First-principles data

Compound  System  Theory  Remark  Total energy relative to the favored structure with 3m site symmetry [eV]  Average distance from Y to its nearest neighbors [Å]  Distance of Y from the ideal lattice position [Å]
Y-doped GaSb (F-43m, 5.5×10²⁰ cm⁻³, 3.12% of Ga sites substituted)  periodic array of neutral dopants, at the undoped r2SCAN+rVV10 lattice, a competing form, site symmetry -43m  DFT-r2SCAN  not checked against measurements  0.09  2.909  0.00